transition-state theory on HSE06-D3(BJ)//r2SCAN+rVV10 predicts that the reaction OctSH → C8H17S* + H* (by S-H scission, opening one of the surface's Si-O bonds; OctSH = 1-octanethiol) on amorphous SiO₂ with 4.1 OH per 100 Å² of surface (2.90 nm² cell, gas at 10 Pa) (remark: r2SCAN+rVV10 missed its lab check on sticking probabilities; a lower path may exist; one patch of a glass that a learned potential made; the product can fall back, so it assumes a further step that takes 1 s; the slab has a lower form; with estimated vibrations) has a log10 of net reaction events per site per second at 150 °C, disregarding competing reactions of -11.4, a log10 of net reaction events per site per second at 250 °C, disregarding competing reactions of -11.8, a log10 of net reaction events per site per second at 350 °C, disregarding competing reactions of -12.4 and a log10 of net reaction events per site per second at 450 °C, disregarding competing reactions of -12.8. HSE06 on r2SCAN geometries predicts that an O atom (bonded to 3 In and 1 Zn; 3.86 Å from the defect) at an O vacancy holding one H (charge +1; as H on metal; the missing O was bonded to 2 In, 1 Ga and 1 Zn; nearest metals Ga at 1.8 Å, Zn at 2.0 Å, In at 2.5 Å, In at 3.1 Å and In at 3.7 Å) in low-density a-InGaZnO₄ (ρ = 5.24 g/cm³) (remark: such values missed their lab check; a learned potential made the glass) has a ¹⁷O QCC (C_Q) of 2.61 MHz.